| Compound | Symmetry | Method | Shear modulus [GPa] | Young's modulus [GPa] |
|---|---|---|---|---|
| MoRh2Pt6 | P-31m | r²SCAN | 101 | 271 |
| NaLi3Mg4Sb4O16 | C2 | r²SCAN | 59 | 150 |
| Sc2(SeO3)3 | P63/m | r2SCAN+rVV10 | 15 | 38 |
| Fe5Ga3 | Cmmm | r²SCAN | 51 | 138 |
| NaCo4GeO10 | C2/m | r²SCAN | 35 | 89 |
| KLaNi4Si4 | P4/mmm | r²SCAN | 33 | 77 |
| K6Ir2O9 | P21/c | r²SCAN | 17 | 43 |
| Cu2Ti6O13 | C2/m | r2SCAN+U | 39 | 108 |
| Ir8Zn4GaSi3 | P4/mmm | r²SCAN | 87 | 233 |
| BiAlO4 | P-421m | r²SCAN | 94 | 241 |
| IrSiAsP | P21/c | r²SCAN | 106 | 260 |
| Ti3NbGaGe7 | Pmm2 | r²SCAN | 85 | 206 |
| Cu13O7 | C2/m | r2SCAN+U+rVV10 | 11 | 32 |
| Ni3Cu2Ga5 | P4/mmm | r²SCAN | 40 | 110 |
| Cu2NiTi3O8 | P4332 | r2SCAN+U | 62 | 167 |
| VMo | Pm-3m | r²SCAN | 65.7 | 180 |
| arsenopyrite-type RuSbS | - | r²SCAN | 97 | 237 |
| Cs2Sc4O7 | P21/c | r²SCAN | 33 | 88 |
| Pd4Pt4BiS | I4/mmm | r²SCAN | 31 | 82 |
| Fe3Co2B3 | I-42m | r²SCAN | 116 | 297 |
| Pb12Ti11TcO35F | Fmm2 | r²SCAN | 45 | 113 |
| LaIrSe3 | Pnma | r²SCAN | 42 | 108 |
| Gd15MgTi15SiO48 | P1 | r2SCAN+U | 74 | 196 |
| Mn2GaC MAX phase | P63/mmc | r²SCAN | 97 | 243 |
| TlGaO3 | Pnma | r²SCAN | 79 | 207 |
| GaS | R-3m | r2SCAN+rVV10 | 23 | 57 |
| Tl2Ge2O7 | Fd-3m | r²SCAN | 72 | 194 |
| MgGa3SnP5 | P1 | r²SCAN | 43 | 108 |
| ScTe | P63/mmc | r2SCAN+rVV10 | 35 | 91 |
| Ta2FeOsAl2 | Cmcm | r²SCAN | 112 | 285 |
| TiGe | Pnma | r²SCAN | 78 | 197 |
| CdO | F-43m | r2SCAN+rVV10 | 13 | 38 |